DFT results

Compound	Space group	Case	Method	Remark	Work function φ [eV]	experimental value
TiB	Pnma	(001) facet, 6.7 Å film	PBE	-	3.67	-
CsCl-type LiAg	-	(110) facet, 8.8 Å film	PBEsol	-	3.49	-
FeGa$_3$	P4$_2$/mnm	(001) facet, 9.9 Å film	r²SCAN	doubtful	4.67	-
TiTaGe2Si2	F222	(110) surface, 4.2 Å film	r²SCAN	-	3.80	-
C54 TiSi2	Fddd	(010) surface, 6.1 Å film	LDA	-	4.73	TiSi2 (Fddd): work function 3.95 eV
AuCuSn$_2$	P-6m2	(11-20) facet, 10.8 Å film	PBEsol	-	4.21	-
TiWNi$_4$	C2/m	(100) facet, 7.8 Å film	WC	-	4.35	-
LaBi	-	(001) film, about 10 Å thick, with Lu for the outermost La	PBE	-	4.15	-
B11 TiAg	P4/nmm	(110) surface, 6.1 Å film	LDA	-	4.33	-
TaNbC2	P4/mmm	(110) surface, 11.1 Å film	WC	-	3.68	-
GaP	-	thin (110)-oriented layer, about 10 Å thick, with N for the outermost P	PBEsol	-	4.94	-
PdSn	Pnma	(100) facet, 6.1 Å film	r²SCAN	-	4.35	-
Sr$_2$CuO$_4$	I4/mmm	(001) facet, 12.4 Å film	PBE	-	3.82	-
YInN2	P4/mmm	(110) surface, 7.1 Å film	PBEsol	-	3.75	-
FeB-type ZrSi	-	(001) facet, 5.3 Å film	BLYP	-	3.26	-
Ta$_2$Si	I4/mcm	(101) facet, 5.8 Å film	PBEsol	-	4.00	-
TiAs$_2$	Pnnm	(010) facet, 16.4 Å film	LDA	-	4.85	-
NiTi	P21/m	(010) surface, 11.9 Å film	r2SCAN+rVV10	-	4.45	-
Si$_3$C$_2$Ge	P3m1	(11-20) facet, 4.9 Å film	PBEsol	-	4.50	-
Nb$_3$SnSe$_5$S$_3$	-	two-dimensional (2D) nanosheet	PBE	-	5.13	-
ScNi$_2$Si$_2$	I4/mmm	(100) facet, 7.6 Å film	r²SCAN	-	4.51	-
CrTiCN	P4/mmm	(110) surface, 8.3 Å film	LDA	doubtful	3.98	-
RuCuAl$_4$	R-3m	(11-20) facet, 6.1 Å film	PBEsol	-	4.42	-
Ni$_3$Te$_2$	P2$_1$/m	(010) facet, 5.7 Å film	LDA	-	4.72	-